{"compound": "Mo₄TaN₄", "space_group": "I4/m, tetragonal", "method": "LDA", "electronic density of states near the Fermi level (within about 0.2 eV) [states/eV per atom]": 0.329}
{"compound": "Ti₂W₂N₃", "space_group": "I4/mmm, tetragonal", "method": "LDA", "electronic density of states near the Fermi level (within about 0.2 eV) [states/eV per atom]": 0.356}
{"compound": "Mo₅Fe", "space_group": "C2/m, monoclinic", "method": "PBEsol", "electronic density of states near the Fermi level (within about 0.2 eV) [states/eV per atom]": 0.823, "spin polarization near the Fermi level [%]": 24.65, "max. atomic spin moment m_s [μB]": 2.113}
{"compound": "MgHf₂Pt₄Zn", "space_group": "R3̄m, rhombohedral", "system": "uniaxial [0001] strain of -1.2%", "method": "PBEsol", "electronic density of states near the Fermi level (within about 0.2 eV) [states/eV per atom]": 0.480, "E(ε) − E(0) [meV atom⁻¹]": 1.400, "uniaxial normal stress (compression negative) [GPa]": -2.396}
{"compound": "A15 Nb₃Sn", "space_group": "Pm3̄n, cubic", "system": "-3% (110) biaxial strain, out-of-plane dimension fixed", "method": "r²SCAN+SOC", "remark": "doubtful: the cells may differ in a second way, such as a distortion that only some of them made, so their differences needn't come from the stated change", "electronic density of states near the Fermi level (within about 0.2 eV) [states/eV per atom]": 1.188}
{"compound": "Pt₃TeSe₅", "space_group": "R3, rhombohedral", "method": "LAK", "electronic density of states near the Fermi level (within about 0.2 eV) [states/eV per atom]": 0.165}
{"compound": "ScFeC₂", "space_group": "Amm2, orthorhombic", "method": "HISS", "electronic density of states near the Fermi level (within about 0.2 eV) [states/eV per atom]": 0.237, "spin polarization near the Fermi level [%]": -43.39, "max. atomic spin moment m_s [μB]": 2.022}
{"compound": "La₄SnAsTe₂", "space_group": "P2/m, monoclinic", "method": "mBEEF", "electronic density of states near the Fermi level (within about 0.2 eV) [states/eV per atom]": 0.358}
{"compound": "PtWS₄", "space_group": "R3̄m, rhombohedral", "system": "with the lattice vectors of PtWSe₄", "method": "r²SCAN+rVV10", "electronic density of states near the Fermi level (within about 0.2 eV) [states/eV per atom]": 0.258}
{"compound": "TiPbSe", "space_group": "P4/nmm, tetragonal", "system": "with the lattice vectors of TiGeSe", "method": "PBEsol", "electronic density of states near the Fermi level (within about 0.2 eV) [states/eV per atom]": 0.435}
{"compound": "Mo₄AlGeC₂", "space_group": "P6̄m2, hexagonal", "system": "with the lattice vectors of Nb₄AlGeC₂", "method": "LDA", "electronic density of states near the Fermi level (within about 0.2 eV) [states/eV per atom]": 0.613}
{"compound": "LaZnAl₂Ga", "space_group": "I4mm, tetragonal", "system": "with the lattice vectors of LaZnAl₂Si", "method": "r²SCAN+D3(BJ)", "remark": "doubtful", "electronic density of states near the Fermi level (within about 0.2 eV) [states/eV per atom]": 0.264}
{"compound": "Ca₂Pt₂GaSn₃", "space_group": "Cm, monoclinic", "system": "1 GPa", "method": "r²SCAN+SOC", "electronic density of states near the Fermi level (within about 0.2 eV) [states/eV per atom]": 0.287}
{"compound": "PdAl2", "space_group": "Fm-3m", "method": "HSEsol", "electronic density of states near the Fermi level (within about 0.2 eV) [states/eV per atom]": 0.318, "⟨v_F⟩ [10⁵ m/s]": 12.84}
{"compound": "NiO₂", "space_group": "I4₁/amd, tetragonal", "method": "HSE06", "electronic density of states near the Fermi level (within about 0.2 eV) [states/eV per atom]": 0.102}
{"compound": "Mo2ReSSe5", "space_group": "Cm", "system": "at 8 GPa", "method": "LDA", "electronic density of states near the Fermi level (within about 0.2 eV) [states/eV per atom]": 0.403}